First-principles data

| Crystal | Space group | System | Theory | Remark | Result |
|---|---|---|---|---|---|
| Zn3Zr3N | Fd-3m | O(i) | r2SCAN | - | single-atom oxygen binding energy in the host 5.44 eV; ΔV on adding one O atom 0.6 Å³; change in the cell's net magnetic moment due to a single oxygen interstitial 1.31 Bohr magnetons |
| ZrHf3N | Cm | O(i) | r2SCAN | - | single-atom oxygen binding energy in the host 5.73 eV; ΔV on adding one O atom -0.2 Å³; change in the cell's net magnetic moment due to a single oxygen interstitial 0.00 Bohr magnetons |
| Bi6Sr4O19 | I23 | O(i) | r2SCAN | may include the filling of a band | single-atom oxygen binding energy in the host -0.17 eV |
| Sn3CoFe2 | Cmmm | O(i) | r2SCAN | with a doubt in its output | single-atom oxygen binding energy in the host 2.05 eV |
| In3BiTe2 | I4/mmm | O(i) | r2SCAN | - | single-atom oxygen binding energy in the host 1.43 eV; ΔV on adding one O atom 11.3 Å³; change in the cell's net magnetic moment due to a single oxygen interstitial 0.00 Bohr magnetons |
| Pt2Te | P63/mmc | interstitial O | r2SCAN | sensitive to the k-mesh | single-atom oxygen binding energy in the host -0.43 eV |
| Hf5GaSn3 | P63/mcm | interstitial O | r2SCAN | - | single-atom oxygen binding energy in the host 2.79 eV; ΔV on adding one O atom 12.3 Å³; change in the cell's net magnetic moment due to a single oxygen interstitial 0.00 Bohr magnetons |
| Lu2CaO4 | Pnma | O(i) | r2SCAN | - | single-atom oxygen binding energy in the host -0.80 eV; ΔV on adding one O atom 8.6 Å³; change in the cell's net magnetic moment due to a single oxygen interstitial 0.00 Bohr magnetons |